{"formula": "SrAu2Ge2", "sg": "P4/nmm", "case": "(110) surface, 6.7 Å film", "xc": "r2SCAN", "average nearest-neighbour interatomic distance [Å]": 2.744, "film thickness (nucleus to nucleus) [Å]": 4.773, "smallest interatomic separation [Å]": 2.565}